crystal; system; method; remark; result
amorphous HfO2 with 6.7 × 10¹⁴ F atoms/cm²; "reaction F* + HfCl4 → Cl* + HfFCl3 at a full inhibitor layer of aniline (bound by aniline → aniline*; 3.3 per nm²), 1.19 nm² slab cell, gas phase at 10 Pa"; transition-state theory on ωB97M-V//r2SCAN+rVV10; "not checked against measurements; one patch of a glass that a learned potential made; the slab has a lower form; with estimated vibrations"; log10 of the desorption rate constant of the gaseous product in s⁻¹ at 250 °C 13.0
dehydrated amorphous SiO2 with 1.4 free OH groups per nm² and strained, exposed Si atoms; "reaction [C6H5N]H* + Ru(EtCp)2 → [C6H5N]Ru(EtCp)* + EtCpH (Ru(EtCp)2 = bis(ethylcyclopentadienyl)ruthenium) at a full inhibitor layer of aniline (bound by aniline → C6H6N* + H*; 1.4 per nm²), 1.45 nm² slab cell, gas phase at 10 Pa"; transition-state theory on r2SCAN+rVV10; "not checked against measurements; one patch of a glass that a learned potential made; the slab has a lower form; with estimated vibrations"; "log10 of the desorption rate constant of the gaseous product in s⁻¹ at 250 °C 12.0; log10 γ (γ = reaction probability per collision) at 250 °C -26.5"